Crystal, Case, Theory, Remark, Result
graphite(0001), "one impact of a neutral 42 eV Ar atom, incident along the normal, aimed at a point 0.1 Å from the middle of the widest gap between the top atoms, on a line that passes 1.32 Å from C at the top and 1.36 Å from C at the top, slab at 0 K, depths below the host's highest atom, negative above it", r2SCAN molecular dynamics, "the total energy wasn't well conserved; one trajectory, not a mean", instantaneous slab kinetic energy (t = 0.9 fs) 0.00 eV; instantaneous slab kinetic energy (t = 5.5 fs) 0.00 eV; instantaneous slab kinetic energy (t = 10.1 fs) 0.06 eV; instantaneous slab kinetic energy (t = 15.2 fs) 1.57 eV; instantaneous slab kinetic energy (t = 17.7 fs) 4.08 eV; instantaneous slab kinetic energy (t = 24.9 fs) 14.59 eV
"Cl/Si(100)-(2×1) (two Cl per dimer, one on each atom)", "one impact of a neutral 35 eV Ar atom, incident along the normal, on a line that passes 1.91 Å from Si 1.2 Å below the top and 0.14 Å from Si 2.5 Å below the top, slab at 0 K, depths below the host's highest atom, negative above it", r2SCAN molecular dynamics, "one trajectory, not a mean", instantaneous slab kinetic energy (t = 31.4 fs) 0.26 eV; instantaneous slab kinetic energy (t = 36.5 fs) 0.33 eV; instantaneous slab kinetic energy (t = 48.7 fs) 9.11 eV; instantaneous slab kinetic energy (t = 89.1 fs) 17.03 eV; instantaneous slab kinetic energy (t = 254.7 fs) 5.05 eV; instantaneous slab kinetic energy (t = 380.7 fs) 3.43 eV
clean (100) surface of tungsten, "one impact of a neutral 15 eV He atom, incident along the normal, on a line that passes 1.65 Å from W at the top and 1.80 Å from W at the top, slab at 0 K, depths below the host's highest atom, negative above it", r2SCAN molecular dynamics, "one trajectory, not a mean", instantaneous slab kinetic energy (t = 0.5 fs) 0.00 eV; instantaneous slab kinetic energy (t = 2.9 fs) 0.00 eV; instantaneous slab kinetic energy (t = 5.4 fs) 0.00 eV; instantaneous slab kinetic energy (t = 7.9 fs) 0.00 eV; instantaneous slab kinetic energy (t = 10.5 fs) 0.01 eV; instantaneous slab kinetic energy (t = 13.5 fs) 0.04 eV
clean (110) surface of molybdenum, "one impact of a neutral 25 eV Ar atom, incident along the normal, on a line that passes 1.56 Å from Mo at the top and 1.68 Å from Mo at the top, slab at 0 K, depths below the host's highest atom, negative above it", r2SCAN molecular dynamics, "one trajectory, not a mean", instantaneous slab kinetic energy (t = 49.7 fs) 12.60 eV; instantaneous slab kinetic energy (t = 118.2 fs) 6.32 eV; instantaneous slab kinetic energy (t = 139.9 fs) 4.57 eV; instantaneous slab kinetic energy (t = 160.2 fs) 5.70 eV; instantaneous slab kinetic energy (t = 199.8 fs) 6.99 eV; instantaneous slab kinetic energy (t = 244.9 fs) 8.89 eV